First-principles data

Calculations on Bi1 Cd1 Cl1 O2 [P2_1/m, No. 11] with r²SCAN+rVV10 yield a formation energy of -1.44 eV per atom.
Calculations on TlPSe2S [Immm] with HSE06 yield a theoretical least direct gap of 2.17 eV, a theoretical band gap with spin-orbit coupling of 2.14 eV, a density of 4.81 g/cm³ and an energy above competing phases of 4 meV/atom.